{"compound": "B5P2AsSb2", "space_group": "C2", "method": "HSE06 hybrid DFT", "calculated direct band gap [eV]": 2.444, "directionally averaged hole effective mass (harmonic mean) [m_0]": 0.268}
{"compound": "ordered Ga0.4Al0.6P0.2As0.8", "space_group": "Imm2", "system": "neutral aluminum-on-gallium antisite (next to 4 As), vs. pure elements, 30 atoms/cell", "method": "DFT (PBEsol)", "formation energy E_f [eV]": -0.25}
{"compound": "GdLa2O3", "space_group": "P-3m1", "system": "(10-10) surface, 6.1 Å film", "method": "HSEsol", "density of states N(E) averaged over approximately EF ± 0.2 eV [states/eV per atom]": 0.288, "spin polarisation in the vicinity of the Fermi level [%]": -30.92}
{"compound": "CeRuAsO", "space_group": "P4/nmm", "method": "r2SCAN meta-GGA", "net spin moment [μB/atom]": 0.20}
{"compound": "ordered In0.5Ga1.5NSb", "space_group": "Cm", "system": "(010)-oriented surface, 5.7 Å thick", "method": "r2SCAN+SOC", "conduction band minimum below the vacuum level [eV]": 4.21}
{"compound": "Ti3MoIr2", "space_group": "Cmmm", "method": "PET-MAD-S 1.6 (machine-learned potential)", "remark": "without LO-TO splitting", "top zone-centre optical mode [1/cm]": 288}
{"compound": "CoAu2In2", "space_group": "P3m1", "system": "lithium dopant on a gold site (11-fold site), 1 out of 12", "method": "HSE06 hybrid DFT", "remark": "doubtful", "spin polarisation in the vicinity of the Fermi level [%]": -15.14, "total magnetization of the cell [μ_B]": 11.65}
{"compound": "ordered Ga0.5Al0.5As0.125P0.125Sb0.75", "space_group": "Cm", "method": "PET-OMAD-S (machine-learned potential)", "B0 [GPa]": 53}
{"compound": "Ir3Rh5", "space_group": "P4/mmm", "system": "(110) surface, 9.5 Å film", "method": "HISS", "E_vac − EF [eV]": 5.51}
{"compound": "ordered PtSe1.5Te0.5", "space_group": "P21/m", "system": "two-dimensional structure, 1 ML", "method": "rVV10", "calculated direct band gap [eV]": 0.668}
{"compound": "α-Ga2O3", "system": "(11-20)-oriented surface, 10.0 Å thick", "method": "OFR2", "ionisation energy [eV]": 7.00}
{"compound": "MgY2Sn9", "space_group": "P4/mmm", "system": "neutral oxygen in an interstitial position, vs. pure elements, 24 atoms/cell", "method": "MACE-MPA-0 (machine-learned potential)", "formation energy E_f [eV]": -2.70}